First-principles data

* triclinic ordered Sn1.5Ge1.5Cl8 (P1, No. 1): rVV10 hole eff. mass (directional harmonic avg.) 1.523 m_0, VRH shear modulus G 7.11 GPa, aggregate Young's modulus Y (VRH) 18.15 GPa, highest zone-center phonon frequency of the computed cell 296.7 cm-1, mixing enthalpy with respect to P21/c Sn3Cl8 and P21/c Ge3Cl8 17.31 meV atom⁻¹, polycrystalline Poisson's ratio ν (Hill average) 0.276
* BiSb2GaTe6 (P1), sheet, 2 layers: v2-sregTM (remark: doubtful) electron affinity (EA) 4.6 eV
* tetragonal Rb3IrO4 (I4/mmm, No. 139), Pt dopant on an Ir site (Pt_Ir), 1/4 substitution: r²SCAN cell length a 6.551 angstrom, c-axis length 7.394 angstrom, mean dopant-site bond length (CN = 4) 1.883 angstrom, relative change in mean atomic volume 0.063 %
* YAu8Al2 (C2/m), Zr substituting for Y, 1 in 4: GGA-PBEsol density of states within about 0.4 eV of the Fermi energy 0.290 states/eV per atom